First-principles data

Compound  Space group  Theory  Result
MoInCa2O6  P21/c  r2SCAN+U  E above hull 20 meV atom⁻¹; calculated density 5.20 g/cm³
Cu3Pd4Hf2  C2/m  r²SCAN  Re(ε) at 633 nm 4.5; imaginary dielectric function ε_2(633 nm) 22
La2SbN  Pnma  r2SCAN+rVV10  enthalpy of formation -1.55 eV atom⁻¹
HfGd2O5  Pnma  r²SCAN  enthalpy of formation -3.73 eV atom⁻¹